* Pca2₁ ZrO2 with Y on 6.25% and V on 6.25% of the cation sites, stress-free, one quasi-random Zr28Y2V2O64 cell, single domain, axis 1 the long one and 3 along the polarization as counted from fluorite: r2SCAN+rVV10 (remark: not checked against measurements; uncertain, as one strain is very soft) piezoelectric coefficient d31 -2.5 pm/V, piezoelectric coefficient d32 -13.2 pm/V, piezoelectric coefficient d15 -15.5 pm/V, piezoelectric coefficient d24 17.8 pm/V
* Sr and Si co-doped wurtzite GaN (25% and 25% of cation sites, respectively), stress-free, one quasi-random Ga24Sr12Si12N48 cell, single domain: DFT (LDA) (remark: the same calculation in r2SCAN+rVV10 missed its lab check) piezoelectric coefficient d31 -2.1 pm/V, piezoelectric coefficient d15 -4.1 pm/V